Simulation summary

| compound | symmetry | system | functional | remark | surface energy [J/m2] | lab value |
|---|---|---|---|---|---|---|
| (11-20) ordered Cd0.5Hg0.5S0.5Se0.5 surface | #160 | 8.4 Å thick film | PBE+D3 | doubtful: it includes the strain energy of another functional's geometry | 0.40 | - |
| (0001) corundum-type indium sesquioxide surface | - | 7.3 Å thick film | r²SCAN+D4 | - | 1.44 | - |
| Ga3As2Sb | P3m1 | (11-20) surface, 8.3 Å film | SevenNet-0 (machine-learned potential) | - | 0.43 | - |
| MgZnO2 | P3m1 | (11-20) surface, 8.2 Å film | DFT-PBEsol | - | 1.24 | - |
| (11-20) ordered InP0.6As0.4 surface | #160 | 4.3 Å thick film | PET-MAD-S 1.6 (machine-learned potential) | - | 0.55 | - |
| sodium thallide (NaTl) | #221 | (1 1 0) slab, 8.1 Å thick film | PBE+D3(BJ) | doubtful: it includes the strain energy of another functional's geometry | 0.51 | - |
| scandium orthoaluminate (ScAlO3) | #161 | (11-20) slab, 10.1 Å thick film | DFT (LDA) | - | 1.82 | - |
| lithium cobaltate (LiCoO2) | #123 | (1 1 0) slab, 4.2 Å thick film | SevenNet-0 (machine-learned potential) | - | 0.25 | - |
| (1 1 0) bcc molybdenum surface | - | 13.4 Å thick film | CHGNet 0.3.0 (machine-learned potential) | - | 1.93 | Mo (bcc, Im-3m): mean surface energy = 2.2 J/m² |
| carborundum (SiC) | #194 | (10-10) slab, 4.9 Å thick film | DFT (LDA) | doubtful: it includes the strain energy of another functional's geometry | 3.05 | SiC (hexagonal, P63mc): mean surface energy = 3 J/m² |
| silicon dioxide (SiO2) | #33 | (1 0 0) slab, 12.7 Å thick film | PBE+D3(BJ) | doubtful: it includes the strain energy of another functional's geometry | 2.09 | SiO2 (phase not stated): mean surface energy = 0.287 J/m² |
| osmium (Os) | #194 | (10-11) slab, 12.5 Å thick film | DFT-r2SCAN | - | 3.77 | - |